Calculated properties

Task: estimate the r²SCAN result for interstitial H atom at the P-type core of a perfect 60-degree dislocation in cubic indium phosphide (InP) in F$\bar{4}$3m (Burgers vector 1/2⟨110⟩, line along ⟨110⟩, glide plane (111), core structure: glide set, with a 5/7 ring and a single period, one defect per 16.7 Å of line).
Answer: H nearest-neighbour distance at the dislocation core (q = +1) 1.42 Å, q_Löwdin(H) at the dislocation core, defect charge q = +1 0.03 e, separation between the most favourable binding site and the centre of the dislocation core in charge state +1 0.9 Å and excess Voronoi volume of its most stable site in the clean dislocation core, for charge state +1 -4.3 %